Simulation summary

With HSE06, we obtain for the CuAu-type GaInP2(112) surface (top layer P, then InGa, from the bulk band edges) an electron affinity of 3.8 eV.
With r2SCAN+rVV10, we obtain for the InBiS3(001) surface (space group Pnma) (top layer S, then Bi, from the bulk band edges) an electron affinity of 4.5 eV.
Calculations on the (211) surface of Nd3Au3Bi4 (space group I-43d) (ending in Bi over Nd, from the bulk band edges) with r2SCAN+rVV10 (remark: 4f levels left out) yield an electron affinity of 3.7 eV.
With r2SCAN+U, we obtain for the Mo2MgO5(100) surface (space group Cmcm) (top layer Mo2MgO5, then Mo2MgO5, from the bulk band edges) an electron affinity of 3.0 eV.